Computed values

## monoclinic CdZn5SSe5 (No. 8), [001]–[010] shear strain: +3.6%
DD-r²SCANH results
calculated bandgap: 2.78 eV

## monoclinic CdZn3Hg2S5Se (No. 8), (001)-plane biaxial strain: +1.2%
hybrid DFT (HSE06) results
lattice parameter along the a axis: 17.93 angstrom
unit-cell parameter b: 4.059 angstrom
c-axis lattice parameter: 7.976 angstrom
ρ_calc: 5.580 g/cm^3
average nearest-neighbor distance ⟨dNN⟩: 2.443 angstrom
smallest first-neighbour distance of mercury: 2.533 angstrom

## trigonal sodium lithium lanthanum phosphide (NaLi2LaP2) (No. 164)
DFT (r2SCAN) results
hole effective mass (harmonic mean over directions): 0.496 m_e

## Ac2SH4 (R-3m)
DFT-LDA results
V/N: 15.7 Å^3/atom

## tetragonal HfZr4 intermetallic (No. 87)
hybrid DFT (HSE06) results
electronic DOS in a window of about ±0.2 eV centered on the Fermi energy: 1.119 states/eV per atom

## L21 VRu2Si
LAK results
remark: not the ground state
electronic DOS in a window of about ±0.2 eV centered on the Fermi energy: 0.552 states/eV per atom
average band velocity magnitude at EF: 2.098 10⁵ m/s
spin polarization near EF: 99.79 %
largest on-site spin moment: 1.069 μ_B

## In2SrF4 (I4/mmm)
rVV10 results
hole effective mass (harmonic mean over directions): 1.151 m_e
GH: 17.87 GPa
E_VRH: 44.63 GPa
second-order elastic constant C11: 59.76 GPa
second-order elastic constant C12: 32.27 GPa

## CaMgSc4In6 (C2/m)
DFT (r2SCAN) results
electronic DOS in a window of about ±0.4 eV centered on the Fermi energy: 0.644 states/eV per atom
max. Γ phonon freq. (computed cell): 243.6 cm^-1
energy relative to the composition-weighted average of MgSc2In3 and CaSc2In3 in their Cmmm forms: 15.74 meV atom⁻¹

## rhombohedral Ba4N2HCl (No. 166)
hybrid DFT (HSE06) results
formation energy: -0.96 eV atom⁻¹

## tetragonal NbMo7 intermetallic (No. 123)
PET-OMat-S (machine-learned potential) results
V/N: 16.1 Å^3/atom

## PtS (P42/mmc), -1.6% biaxial strain in the (110) plane
hybrid DFT (HSE06) results
lattice parameter along the a axis: 3.526 angstrom
c-axis lattice parameter: 5.961 angstrom
ρ_calc: 10.19 g/cm^3
average nearest-neighbor distance ⟨dNN⟩: 2.309 angstrom
smallest first-neighbour distance of platinum: 2.309 angstrom
maximum first-shell bond length around platinum: 2.309 angstrom
experiment: unstrained PtS (P42/mmc): density 10.06 g/cm³; unstrained PtS (cooperite, tetragonal, P42/mmc): a = 3.47, c = 6.11 Å

## monoclinic NaCd2ScSe3S (No. 8)
DFT (PBEsol) results
calculated lowest direct bandgap: 2.012 eV